CaGa$_{2}$Si$_{2}$O$_{8}$ (No. 165) was studied in MACE-MPA-0 (machine-learned potential), where its Hill-averaged shear modulus G$_{H}$ equals 40.51 GPa, its E$_{VRH}$ equals 105.7 GPa, its elastic constant C$_{11}$ equals 162.2 GPa, its elastic constant C$_{12}$ equals 73.53 GPa, its elastic constant C$_{13}$ equals 50.13 GPa and its elastic constant C$_{33}$ equals 143.4 GPa.